AM05 run on stannite-type Cu2HgSiTe4, Pb dopant on a Cu site, 1 in 10 (remark: doubtful: it includes the strain energy of another functional's geometry) finished: ΔE_sub = 1.11 eV
MACE-MPA-0 (machine-learned potential) run on Y2IrNi3Ga4 (C222), Pt dopant on a Ni site (4-fold site), 1 in 9 finished: ΔE_sub = -1.00 eV
AM05 run on Ru2CoCu4Al (R3m), Mn dopant on a Ru site (next to 3 Al, 1 Co, 7 Cu and 3 Ru), 1 in 8 (remark: doubtful: it includes the strain energy of another functional's geometry) finished: ΔE_sub = -0.05 eV
HSE run on Nb5Si3 (Fmmm), As dopant on a Si site (9-fold site), 1 in 12 finished: ΔE_sub = 0.52 eV
PBEsol+D3 run on Cu2HgSnS2Se2 (C2), Br dopant on a S site, 1 in 8 (remark: doubtful: it includes the strain energy of another functional's geometry) finished: ΔE_sub = 0.49 eV
SevenNet-0 (machine-learned potential) run on Mn6GaGe (P-6m2), Fe dopant on a Mn site (site 2 of 2), 1 in 18 finished: ΔE_sub = -0.17 eV
r2SCAN+D3(BJ) run on Bi4As2S3 (P-3m1), Te dopant on an As site, 1 in 8 finished: ΔE_sub = 0.26 eV
r²SCAN run on Rh6B2Sn3Bi2 (P-62m), Pd dopant on a Rh site, 1 in 12 finished: ΔE_sub = 0.41 eV